Computed values

When CaO6SnTi2 (P4mm, No. 99) is calculated with HSE, the calculated smallest direct gap is 3.670 eV. We ran GGA-PBE on Ge3Si3N8 (P-6) and found that its calculated smallest direct gap is 3.115 eV.